AgCl4NaZn (Imma, no. 74) was studied in DFT (r2SCAN), where its V/N equals 23 Å³ per atom.
C13H9ClFNO (Cc) was studied in r2SCAN+rVV10, where its V/N equals 11 Å³ per atom.
Within DFT (r2SCAN), Ir3RuSi4Th2 (P-4m2, no. 115) is found to have a V/N of 17 Å³ per atom.
LaPt6Ge3Si (P-6m2) was studied in DFT (r2SCAN), where its V/N equals 17 Å³ per atom.
Within DFT (r2SCAN), Ra2PbThO6 (R-3) is found to have a V/N of 18 Å³ per atom.
InPRb2 (Amm2, no. 38) was studied in r2SCAN+rVV10, where its V/N equals 37 Å³ per atom.
Within DFT (r2SCAN), Y4PtInGe4 (C2/m) is found to have a V/N of 22 Å³ per atom.
KLi2O4V (I-42m, no. 121) was studied in DFT (r2SCAN), where its V/N equals 12 Å³ per atom.